Calculated properties

FePd3Pt4 (I4/mmm, tetragonal) by DFT-r2SCAN -> Fermi-level DOS projected onto Fe 3d orbitals (per eV per Fe atom) 0.29, Fermi-level DOS projected onto Pd 4d orbitals (per eV per Pd atom) 0.59, Fermi-level DOS projected onto Pt 5d orbitals (per eV per Pt atom) 0.63